DFT results

- In5Al3As2Sb6 in Pm, No. 6, Se at the Sb position (Se_Sb) (site 1 of 6), 1 in 12: DFT-PBEsol (remark: doubtful) substitution energy -0.4 eV